PtAl2MoO6 (space group Cmmm)
functional: DFT (r2SCAN)
maximum local moment m_max: 0.47 μB
μ0M: 0.00 T
absolute spin polarisation at the Fermi level: 0.0 %
lowest energy among non-FM spin configurations, referenced to FM: -11.3 meV per magnetic atom

Fe3Ga2Ge (space group P6/mmm)
functional: DFT (r2SCAN)
remark: the magnetic order is undecided
maximum local moment m_max: 2.16 μB
μ0M: 0.77 T
absolute spin polarisation at the Fermi level: 6 %
lowest energy among non-FM spin configurations, referenced to FM: 0.0 meV per magnetic atom

GdAu5Cd (space group I-4m2)
functional: DFT (r2SCAN)
maximum local moment m_max: 7.10 μB
μ0M: 0.61 T
absolute spin polarisation at the Fermi level: 8 %
lowest energy among non-FM spin configurations, referenced to FM: 2 meV per magnetic atom

LiMn3FeF10 (space group C2)
functional: DFT (PBE)
maximum local moment m_max: 4.02 μB
μ0M: 0.00 T
lowest energy among non-FM spin configurations, referenced to FM: -135 meV per magnetic atom

Y2Mo2Co15 (space group R-3m)
functional: DFT (r2SCAN)
maximum local moment m_max: 1.85 μB
μ0M: 1.12 T
absolute spin polarisation at the Fermi level: 35 %
lowest energy among non-FM spin configurations, referenced to FM: 109 meV per magnetic atom

iron triantimonide skutterudite
functional: DFT (r2SCAN)
maximum local moment m_max: 1.70 μB
μ0M: 0.00 T
absolute spin polarisation at the Fermi level: 0.0 %
lowest energy among non-FM spin configurations, referenced to FM: -42 meV per magnetic atom

ferric oxide (space group R-3)
functional: DFT (r2SCAN)
maximum local moment m_max: 3.88 μB
μ0M: 1.11 T
lowest energy among non-FM spin configurations, referenced to FM: -248.4 meV per magnetic atom
measured: Fe2O3 (maghemite (γ)): saturation magnetisation 0.54 T (298 K); Fe2O3 (α, corundum, R-3c): ordered moment 5 μB (for Fe, approximate, neutron diffraction)

Na2LaTiO4 (space group P2/c)
functional: DFT (r2SCAN)
maximum local moment m_max: 0.63 μB
μ0M: 0.00 T

Ni2OF3 (space group Amm2)
functional: r2SCAN+U
maximum local moment m_max: 1.81 μB
μ0M: 0.00 T
lowest energy among non-FM spin configurations, referenced to FM: -20 meV per magnetic atom

CuFeS4 (space group P2_1/c)
functional: DFT (r2SCAN)
maximum local moment m_max: 0.35 μB
μ0M: 0.07 T
absolute spin polarisation at the Fermi level: 42 %
lowest energy among non-FM spin configurations, referenced to FM: 11 meV per magnetic atom

KVCl3 (space group P6_3/mmc)
functional: PBE+U
maximum local moment m_max: 2.45 μB
μ0M: 0.00 T
lowest energy among non-FM spin configurations, referenced to FM: -91 meV per magnetic atom

B19 VPt
functional: DFT (r2SCAN)
maximum local moment m_max: 1.39 μB
μ0M: 0.00 T
absolute spin polarisation at the Fermi level: 0.0 %
lowest energy among non-FM spin configurations, referenced to FM: -113 meV per magnetic atom

PrFeO3 (space group Pnma)
functional: r2SCAN+U
remark: 4f moments left out
maximum local moment m_max: 3.93 μB
μ0M: 0.00 T
lowest energy among non-FM spin configurations, referenced to FM: -234 meV per magnetic atom
measured: saturation magnetisation 0.0071 T (orthorhombically distorted perovskite)

Mn2Sn3 (space group C2/m)
functional: DFT (r2SCAN)
maximum local moment m_max: 3.88 μB
μ0M: 0.00 T
absolute spin polarisation at the Fermi level: 0.0 %
lowest energy among non-FM spin configurations, referenced to FM: -121 meV per magnetic atom

PrFe2Si2 (space group I4/mmm)
functional: DFT (r2SCAN)
remark: 4f moments left out
maximum local moment m_max: 2.68 μB
μ0M: 0.71 T
absolute spin polarisation at the Fermi level: 6 %
lowest energy among non-FM spin configurations, referenced to FM: 18 meV per magnetic atom

hexagonal delafossite silver ferrite
functional: r2SCAN+U
maximum local moment m_max: 4.02 μB
μ0M: 0.00 T